an isolated pair of neutral He and Rh atoms, lowest electronic state found, positive if the Rh end is positive | scalar-relativistic r²SCAN | dipole moment (1.3 Å apart) 1.19 D | dipole moment (1.4 Å apart) 0.96 D | dipole moment (1.5 Å apart) 0.72 D | dipole moment (1.6 Å apart) 0.41 D | dipole moment (1.8 Å apart) -0.09 D | dipole moment (2 Å apart) -1.56 D